Compound & Space group & System & Theory & Result & expt. \\
\hline
Al2PAs & P3m1, no. 156 & on the lattice of Ga2PAs & DFT (PBE) & lowest optical phonon at the zone centre (negative if imaginary) 88.29 cm⁻¹; mean electronic relative permittivity 8.826 & - \\
PtS2 (platinum disulfide) & - & 2D sheet & PW91 & lowest optical phonon at the zone centre (negative if imaginary) 284.2 cm⁻¹ & - \\
K2VNbO6 & Fm-3m, no. 225 & - & DFT (PBEsol) & lowest optical phonon at the zone centre (negative if imaginary) -353.6 cm⁻¹; birefringence (extraordinary less ordinary index) 0.000 & - \\
zinc-blende ZnS & F-43m & +3% biaxial strain in the (001) plane, other dimensions held & PBE+D3 & lowest optical phonon at the zone centre (negative if imaginary) 252.7 cm⁻¹ & - \\
ZnCu3O4 & I4mm, no. 107 & on the lattice of ZnSn3O4 & PBE+D3(BJ) & lowest optical phonon at the zone centre (negative if imaginary) 84.42 cm⁻¹ & - \\
Cu2InScO4 & P2/m, no. 10 & - & DFT-LDA & lowest optical phonon at the zone centre (negative if imaginary) 28.64 cm⁻¹ & - \\
CaPbTe2 & P4/mmm & +1.6% biaxial strain in the (001) plane & DFT (PBE) & lowest optical phonon at the zone centre (negative if imaginary) 16.84 cm⁻¹ & - \\
GaN & Fmm2 & at 1.5 GPa & optB88-vdW & lowest optical phonon at the zone centre (negative if imaginary) -49.77 cm⁻¹ & - \\
MgZnO2 & R-3m, no. 166 & -1% biaxial strain in the (0001) plane & DFT-LDA & lowest optical phonon at the zone centre (negative if imaginary) 176.4 cm⁻¹ & - \\
Al3In & I4/mmm & - & DFT (PBEsol) & lowest optical phonon at the zone centre (negative if imaginary) 126.1 cm⁻¹ & - \\
Pt2BeSi & Fm-3m, no. 225 & - & SevenNet-0 (machine-learned potential) & lowest optical phonon at the zone centre (negative if imaginary) 72.29 cm⁻¹ & - \\
Cu3PO4F3 & R3 & - & MACE-MPA-0 (machine-learned potential) & lowest optical phonon at the zone centre (negative if imaginary) 54.72 cm⁻¹ & - \\
HfMoTi2O8 & Cmm2, no. 35 & - & SevenNet-0 (machine-learned potential) & lowest optical phonon at the zone centre (negative if imaginary) -231.4 cm⁻¹ & - \\
TiMo2SnS8 & C2/m, no. 12 & - & MACE-MPA-0 (machine-learned potential) & lowest optical phonon at the zone centre (negative if imaginary) -154.1 cm⁻¹ & - \\
wurtzite boron phosphide & - & at 10 GPa & r2SCAN meta-GGA & lowest optical phonon at the zone centre (negative if imaginary) 221.2 cm⁻¹; mean electronic relative permittivity 8.672 & BP (F-43m) at ambient pressure: electronic permittivity 7.8 (300 K) \\
Ti4PtNi3Si4 & Pm, no. 6 & - & MACE-MPA-0 (machine-learned potential) & lowest optical phonon at the zone centre (negative if imaginary) 107.2 cm⁻¹ & - \\